a-InGaZnO4, O atom (bonded to 1 In, 1 Ga and 1 Zn; 3.33 Å from the defect) at interstitial H (charge -1; as a hydroxyl; nearest metals Ga at 2.3 Å, Ga at 2.5 Å, Zn at 2.8 Å, In at 2.9 Å and In at 3.0 Å) | HSE06 on r2SCAN geometries (remark: such values missed their lab check; a learned potential made the glass; it may ionize in a larger cell; metals trap two of the electrons, and in HSE06 such forms are almost never as stable as charge +1; includes a lasting rearrangement of the glass) | quadrupole coupling C_Q of ¹⁷O 5.62 MHz